Simulation summary

A Ga atom (in C4H10Ga; bonded to 2 C, and to 2 O of the surface) of reacted GaEt3 (split into C4H10Ga (on O) and C2H5 (on Ga)) on bare (010) β-Ga2O3 (θ = 0.73 nm⁻²) was studied in r²SCAN ΔSCF on r²SCAN+rVV10 geometries (remark: not checked against measurements; the surface is metastable, as it has a lower form; other products may be lower), where its core-level Ga 2p3/2 binding-energy shift (relative to Ga bonded to 3 C in gaseous GaEt3) equals 0.12 eV, its initial-state part of the Ga 2p3/2 shift (relative to Ga bonded to 3 C in gaseous GaEt3) equals 1.07 eV and its final-state (screening) part of the Ga 2p3/2 shift (relative to Ga bonded to 3 C in gaseous GaEt3) equals -0.95 eV.